compound, space group, method, average volume per atom [Å^3/atom]
LaYPt4, "F-43m, cubic", DFT (r2SCAN), 19.3
VMn2B4, "Immm, orthorhombic", DFT (r2SCAN), 8.2
PtAuZn2, Pmm2, DFT (r2SCAN), 14.9
ordered Ba0.5Sr1.5Si, "Pmc2_1, orthorhombic", DFT (r2SCAN), 34.8
Mg2Ir3PdSn4, "P-4m2, tetragonal", DFT (r2SCAN), 20.4
Ti6Co2Pt, "Immm, orthorhombic", DFT (r2SCAN), 15.3
V2WMo5, I4/mmm, DFT (r2SCAN), 15.1
Hf2NiGeSi, "C2/m, monoclinic", DFT (r2SCAN), 15.9
MgCo5(P2O7)4, "P-1, triclinic", r2SCAN+U, 13.2
SrCo2Si2, "Fddd, orthorhombic", DFT (r2SCAN), 17.0
Cs2Gd2Se3S, "P3m1, trigonal", r2SCAN+rVV10, 31.7
NaCaYH6, "P-6, hexagonal", DFT (r2SCAN), 11.3
YNiCuIn, "F-43m, cubic", DFT (r2SCAN), 17.4
SrNiSn2, Pnma, DFT (r2SCAN), 24.9
Ba6Si2Sb, "Immm, orthorhombic", DFT (r2SCAN), 41.1
Sr3In2(SeO3)6, "R-3c, rhombohedral", DFT (r2SCAN), 16.2